Computed values

| formula | symmetry | functional | remark | mixing energy relative to Be2Sn2P3Sb and Be2Sn2P3Bi in the C2 structure [meV per atom] |
|---|---|---|---|---|
| Be4 Bi1 P6 Sb1 Sn4 | #1 | optB86b-vdW | doubtful: it includes the strain energy of another functional's geometry | 0.561 |